Simulation summary

formula & symmetry & system & functional & remark & result \\
\hline
vacancy-compensated Gd-doped Pca2₁ ZrO2, Gd on 6.25% of cation sites and vacancies on 1.56% of O sites & - & (001) growth plane, +3% biaxial strain, disorder represented by a single quasi-random Zr30Gd2O63 supercell & r²SCAN & not checked against measurements; 4f levels left out & computed band gap (counting any defect levels) 3.93 eV \\
[PtCl(OH)5]²⁻(aq) & - & singlet octahedral complex & B3LYP-D4/C-PCM with no outer waters & - & O-H bond length of the most positive H 0.971 Å; zero-point energy 175.9 kJ/mol; coordination number of Pt 6 \\
H-passivated Si(001)-2×1 & - & band of the antisymmetric B-H stretch of BH2 bonded to two Si (one mode per cell) at the reacting site after the step BH3(g) + H* → BH2* + H2(g) (at a surface Si atom), 2.4 nm² supercell & GGA-PBEsol & the product may have lower forms & mean length of the stretching bonds 1.215 Å \\
silicon carbide (SiC) & P6_3mc & B on C's site at the Si core of the Frank partial of vacancy type, 4H polytype, b = 1/4[0001], u = ⟨11-20⟩, stacking-fault plane (0001), lowest-energy core model found, linear defect density 1 per 12.3 Å & r²SCAN & this method missed its lab check in Si & binding energy to the dislocation (positive if they attract, charge -1) 1.16 eV; binding energy to the dislocation (positive if they attract, charge 0) 1.47 eV \\
hydroxylated monoclinic HfO2(-111), with 2.3 terminal OH and 2.3 bridging OH per nm² & - & Si atom (in C5H13O2Si; bonded to 2 O and C, and to 2 O of the surface) of the adsorbed product of the step O-H* + Si(nPr)(OMe)3 → O-Si(nPr)(OMe)2* + MeOH, coverage 0.76 per nm² & PBEsol ΔSCF on r²SCAN+rVV10 geometries & not checked against measurements; the product may have lower forms & core-level Si 2p3/2 binding-energy shift (relative to Si bonded to 3 O and C in gaseous Si(nPr)(OMe)3) -0.42 eV \\
Σ11 (113)[1-10] symmetric tilt grain boundary in rock-salt ZrN & - & - & PBEsol + Landauer transport & the same calculation in r2SCAN missed its lab check on pure metals' clean boundaries & specific resistance 4.43 fΩ m²; mean electron reflection probability 83.1 %; Landauer conductance per area 0.1877 ×10¹⁵ S/m² \\
P21/c-phase Hf0.5Zr0.5O2 with 12.5% of cation sites Gd, 6.25% of cation sites Si and 3.12% of O sites vacant to compensate charge & - & σ = 0, single SQS configuration, Hf13Zr13Gd4Si2O62 & DFT-LDA & not checked against measurements & shortest edge of the pseudocubic cell 5.168 Å; middle edge of the pseudocubic cell 5.169 Å; longest edge of the pseudocubic cell 5.232 Å \\
non-crystalline SiO2 with 4.1 surface OH per nm² & - & reaction (O)2HfCl2* + H2O → (O)2HfCl(OH)* + HCl (co-reactant's ligand exchange; following O-H* + HfCl4 → O-HfCl3* + HCl and then O-H* + O-HfCl3* → (O)2HfCl2* + HCl; the grafted Hf is bonded to two O and one OH of the surface), surface cell area 1.45 nm² & rev-vdW-DF2//r²SCAN+rVV10 & not checked against measurements; one patch of a glass that a learned potential made & adsorption energy before reaction (negative if bound) -1.04 eV; reaction energy (from the separated reactants to the separated products) 0.31 eV; reaction energy (from the separated reactants to the separated products, at the best site found) 0.23 eV; reaction energy (from the separated reactants to the adsorbed products, before desorption) -0.19 eV; desorption energy of the gaseous product 0.50 eV \\